Computed values

Crystal; Space group; Functional; Largest on-site spin moment (sphere-integrated) [μ_B]
NbVPd₆; P4/mmm, no. 123; r²SCAN; 2.19